First-principles data

BaCaBi (space group I4/mmm, No. 139) | r²SCAN+rVV10 | Ba-5d N(E_F) per eV per Ba atom: 0.16 | Ca-3d N(E_F) per eV per Ca atom: 0.038 | Bi-6s N(E_F) per eV per Bi atom: 0.002 | Bi-6p N(E_F) per eV per Bi atom: 0.029
Tl2URu3O12 (space group P1, No. 1) | DFT-r2SCAN | Tl-6s N(E_F) per eV per Tl atom: 0.042 | Tl-6p N(E_F) per eV per Tl atom: 0.035 | U-6d N(E_F) per eV per U atom: 0.018 | U-5f N(E_F) per eV per U atom: 0.075 | Ru-4d N(E_F) per eV per Ru atom: 0.41 | O-2p N(E_F) per eV per O atom: 0.11
Sr2Ni3RhSn4 (space group P-4m2, No. 115) | DFT-r2SCAN | Sr-4d N(E_F) per eV per Sr atom: 0.45 | Ni-3d N(E_F) per eV per Ni atom: 0.67 | Rh-4d N(E_F) per eV per Rh atom: 0.99 | Sn-5s N(E_F) per eV per Sn atom: 0.035 | Sn-5p N(E_F) per eV per Sn atom: 0.48
AuInGa2 (space group P21/m, No. 11) | DFT-r2SCAN | Au-5d N(E_F) per eV per Au atom: 0.081 | In-5s N(E_F) per eV per In atom: 0.11 | In-5p N(E_F) per eV per In atom: 0.25 | Ga-4s N(E_F) per eV per Ga atom: 0.098 | Ga-4p N(E_F) per eV per Ga atom: 0.26
RhPdCu6 (space group P4/mmm, No. 123) | DFT-r2SCAN | Rh-4d N(E_F) per eV per Rh atom: 1.46 | Pd-4d N(E_F) per eV per Pd atom: 0.32 | Cu-3d N(E_F) per eV per Cu atom: 0.27
SrSc2Pt9 (space group R-3m, No. 166) | DFT-r2SCAN | Sr-4d N(E_F) per eV per Sr atom: 0.39 | Sc-3d N(E_F) per eV per Sc atom: 0.75 | Pt-5d N(E_F) per eV per Pt atom: 0.60
RhB (space group Pnma, No. 62) | DFT-r2SCAN | Rh-4d N(E_F) per eV per Rh atom: 0.14 | B-2p N(E_F) per eV per B atom: 0.045
MnRuAl2 (space group P4/mmm) | DFT-r2SCAN | Mn-3d N(E_F) per eV per Mn atom: 0.34 | Ru-4d N(E_F) per eV per Ru atom: 0.29 | Al-3p N(E_F) per eV per Al atom: 0.088
Sr2ZnGa3Al4 (space group P-4m2, No. 115) | DFT-r2SCAN | Sr-4d N(E_F) per eV per Sr atom: 0.22 | Zn-3d N(E_F) per eV per Zn atom: 0.009 | Ga-4s N(E_F) per eV per Ga atom: 0.027 | Ga-4p N(E_F) per eV per Ga atom: 0.20 | Al-3p N(E_F) per eV per Al atom: 0.17
Co2Rh4Ir3 (space group C2/m, No. 12) | DFT-r2SCAN | Co-3d N(E_F) per eV per Co atom: 1.01 | Rh-4d N(E_F) per eV per Rh atom: 0.94 | Ir-5d N(E_F) per eV per Ir atom: 0.82
Sc2AuSe (space group R-3m) | DFT-r2SCAN | Sc-3d N(E_F) per eV per Sc atom: 0.69 | Au-5d N(E_F) per eV per Au atom: 0.045 | Se-4p N(E_F) per eV per Se atom: 0.071
BiCrBO5 (space group C2/c) | r²SCAN+U | Bi-6s N(E_F) per eV per Bi atom: 0.087 | Bi-6p N(E_F) per eV per Bi atom: 0.015 | Cr-3d N(E_F) per eV per Cr atom: 0.47 | B-2p N(E_F) per eV per B atom: 0.006 | O-2p N(E_F) per eV per O atom: 0.14